Simulation summary

HSE predicts that the point defect Ga_Hg in orthorhombic Cd₃HgSe₄ [Pmn2₁] (1 out of 4) (remark: doubtful: it includes the strain energy of another functional's geometry) has a substitution energy of 0.2 eV.
GGA-PBEsol gives a (101)-oriented tetragonal Nb₅IrRh₄ surface [P4/mmm] (8.4 Å thick film) a work function of 4.2 eV.
MS0 predicts that Sb3Se4 [R-3m] has a density of states within about 0.2 eV of the Fermi level of 0.408 states/eV per atom.
PET-OMat-S (machine-learned potential) predicts that orthorhombic FePd₂S₂ [Ibam] has a bulk modulus of 114 GPa.
rVV10 gives trigonal TiSnSSe₃ [P3m1] a density of states within about 0.4 eV of the Fermi level of 0.302 states/eV per atom.
HISS gives a (010)-oriented orthorhombic Pd₅CuGa₆ surface [Cmmm] (13.0 Å thick film) (remark: doubtful: it includes the strain energy of another functional's geometry) a surface energy of 0.9 J/m2.
r2SCAN+SOC predicts that the point defect Bi_In in L12 Pt₃In (1 out of 8) has a density of states within about 0.4 eV of the Fermi level of 0.583 states/eV per atom.
GGA-PBEsol predicts that a (110)-oriented tetragonal RuIrCuAl surface [P4mm] (6.1 Å thick film) has a work function of 4.9 eV.
GGA-PBEsol predicts that Cs2Li2CdHgSe4 [C222] has a density of 5.472 g/cm³, a mean distance to the nearest neighbour of 2.871 Å, a lattice constant a of 6.154 Å, a lattice constant b of 14.56 Å, a lattice constant c of 6.155 Å and a mean distance from Hg to its 4 nearest neighbours of 2.686 Å.
GGA-PBEsol predicts that a (100)-oriented tetragonal HfNiGe₂ surface [P4/nmm] (5.7 Å thick film) has a work function of 4.5 eV.
HSE gives cubic LiLuNiGe [F4̄3m] a theoretical smallest direct gap of 1.201 eV.
HSE predicts that a (010)-oriented monoclinic Sn₆SSe₅ surface [C2/m] (12.6 Å thick film) has an electron affinity of 3.7 eV.